Computed values

[DFT-HSE06] Cu8SnGe (P422) (remark: doubtful: the cell and its end members may not have kept one structure): mixing enthalpy with respect to P4/nbm Cu4Ge and P4/nbm Cu4Sn = 17.34 meV atom⁻¹